Compound; Symmetry; System; Method; Remark; Result
Ba(PF6)F; P-1; self-trapped hole; DFT (r2SCAN); -; "E_trap 1.88 eV; energy level above the valence band maximum 4.74 eV; strain energy of the distorted lattice 2.86 eV"
Ca5Sn2As6; Pbam; Sn vacancy; r2SCAN+rVV10 with HSE06 band edges; -; "zero-phonon line for hole capture in charge state +1 0.48 eV; lattice reorganization energy λ (h⁺ capture, initial q = +1) 0.20 eV; avg. phonon energy (h⁺ capture at q = +1) 21 meV; lower-bound Huang-Rhys factor for capture of a hole by the defect with charge +1 9.6; classical activation energy for non-radiative capture of a hole by the defect with charge +1 0.09 eV; luminescence peak if a centre of charge +1 captures a hole radiatively 0.27 eV"
YSc₃O₆; Ia3̄; one scandium and one yttrium atom with their lattice sites swapped, charge: 0; DFT (r2SCAN); -; close anti-site pair energy -0.14 eV
norsethite BaMg(CO₃)₂; R3̄m; -; DFT (r2SCAN); -; calculated smallest direct band-gap energy Eg,dir 4.85 eV
tetragonal SrZrO3; I4/mcm; La on Sr's site, in the growth that favours it most; r2SCAN with HSE06 band edges; "further charges may be stable; The perfect crystal gains by a distortion that a defect or a carrier set off in another calculation, so it is probably unstable at 0 K, and these numbers are for the undistorted form"; formation energy ΔEf with the Fermi level at the center of the bandgap -1.81 eV
(112̄0) Sr₆ScGa(BO₃)₆ surface; R3̄; terminated by SrO over Sr, from the bulk band edges; hybrid DFT (HSE06); -; E_vac − E_CBM -1.6 eV
KAgO; I4/mmm; V_Ag; r2SCAN with HSE06 band edges; -; spectral width of the emission at T = 300 K (e⁻ capture, initial q = 0) 0.36 eV
K2GeAs2; Ibam; (130) surface, ending in K over As and As, from the bulk band edges; r2SCAN+rVV10; -; E_vac − E_CBM 1.5 eV
(001) TiNbIr₂ surface; P4/mmm; terminated by half a plane of Ti over Ir; DFT (r2SCAN); -; isotropic part of the surface stress tensor (positive for tension) 4.6 N/m
CdTe; -; migration of the Au interstitial, zinc-blende, q=+1; RPA+ on r2SCAN's orbitals; this method missed its lab check; Em (3D) 0.46 eV
4H-SiC; P6₃mc; Hᵢ–B_Si; DFT (r2SCAN); -; "binding energy ((B_Si-Hᵢ)⁰ from B_Si⁻ + Hᵢ⁺, energy cost of separating the pair) 2.33 eV; binding energy ((B_Si-Hᵢ)⁻ from B_Si⁻ + Hᵢ⁰, energy cost of separating the pair) 1.56 eV"
(111) CsCN₇ surface; P2₁2₁2₁; terminated by half a plane of N over half a plane of N, CN (out of CN₂), CsN (out of CsN₂) and 2 N, from the bulk band edges; hybrid DFT (HSE06); -; ionisation energy 6.7 eV
(010) monoclinic Sr₂CoWO₆ surface; -; terminated by O over O; r2SCAN+U; -; m_loc of the uppermost Co sites 2.46 Bohr magnetons
HgNpCl₅; P1̄; -; r2SCAN+rVV10; -; "unsigned on-site spin magnetic moment (Np, w/ SOC) 2.69 Bohr magnetons; net spin moment with SOC 2.87 μB per formula unit"
(001) SrPd₂Ge₂ surface; I4/mmm; terminated by half a plane of Sr over Ge; DFT (r2SCAN); -; isotropic part of the surface stress tensor (positive for tension) 0.5 N/m
(001) Ba₂Cu₂FeF₁₂ surface; P1̄; terminated by half a plane of F over half a plane of F and Cu; DFT (r2SCAN); -; isotropic part of the surface stress tensor (positive for tension) 0.9 N/m